Calculated properties

OH-terminated amorphous SiO$_{2}$ (4.1 OH nm⁻²), reaction MoOF4 → MoOF3* + F* at a full inhibitor layer of bis(dimethylamino)dimethylsilane (bound by SiMe2(NMe2)2 + H* → SiC4H12N* + C2H7N; 2.1 per nm²), less one molecule per cell,, 1.45 nm² cell; r2SCAN+rVV10 (remark: one patch of a glass that a learned potential made; the reference layer relaxed to a lower form; the slab has a lower form); Bader charge of the reacting Si atom at the transition state: 3.34 e; Bader charge of the reacting O atom at the transition state: -1.17 e; Bader charge of the reacting Mo atom at the transition state: 2.96 e; Bader charge of the reacting F atom at the transition state: -0.85 e
β-Si3N4(0001) with 6.0 NH2 and 6.0 NH per nm², reaction N-SiH(NMe2)2* + N2H4 → N-SiH(NMe2)(NHNH2)* + HNMe2 (co-reactant's ligand exchange; following N-H* + SiH(NMe2)3 → N-SiH(NMe2)2* + HNMe2; the grafted Si is bonded to one NH of the surface), 1.50 nm² cell; r2SCAN+rVV10; Bader charge of the reacting Si atom at the transition state: 3.12 e; Bader charge of the reacting H atom at the transition state: 0.49 e